Calculated properties

We ran r²SCAN on r²SCAN+rVV10 geometries on a surface Ge atom (bonded to 2 Si and Ge, and to Ru of the adsorbate; 0.7 Å below the adsorbate-free surface's top heavy atom) beside intact adsorbed Ru(EtCp)2 on (100)-oriented Si0.5Ge0.5 with a bare surface (tilted dimers, p(2×2) superstructure) (at a coverage of 0.82/nm²) (remark: one random arrangement of the alloy; partly dissociated, with a bond stretched by over 18%) and found that its atoms-in-molecules (AIM) charge on Ge in the ground state is -0.10 e and its q_Bader(Ge) with the core hole (hole charge included) is -0.61 e.
We ran r²SCAN on r²SCAN+rVV10 geometries on a surface Ge atom (bonded to 3 Ge, and to Cl of the adsorbate; 0.7 Å below the adsorbate-free surface's top heavy atom) beside intact adsorbed TaCl5 on Ge(100)-p(2×2) (clean, buckled dimers) (at a coverage of 0.78/nm²) and found that its atoms-in-molecules (AIM) charge on Ge in the ground state is 0.28 e and its q_Bader(Ge) with the core hole (hole charge included) is 0.04 e.
When germanium on the vanadium site in V2N (divanadium nitride) [P-31m] is calculated with DFT-r2SCAN, the QTAIM atomic charge q(Ge) is -0.05 e, the magnetic moment on the Ge atom is 0 μB, the V_rel is 3.4 Å^3, the minimum Ge-N distance is 2.10 Å and the minimum Ge-V distance is 2.61 Å.
When interstitial germanium diffusion in Ta2N (ditantalum nitride) [P-31m] is calculated with DFT-r2SCAN, the Bader charge on Ge at the saddle point is -0.92 e, the local magnetic moment on Ge in the transition state is 0 μB, the relaxation volume at the saddle point is 17.3 Å^3, the shortest Ge-Ta interatomic distance at the saddle point is 2.26 Å and the shortest Ge-N interatomic distance at the saddle point is 2.78 Å.
When Ge on Si's site next to interstitial Li in α-quartz SiO2 [P3221] (charge +1, atom: Ge with 4 O at 1.72 to 1.77 Å, part of the defect) is calculated with DFT-r2SCAN, the QTAIM atomic charge of Ge in the ground state is 2.58 e.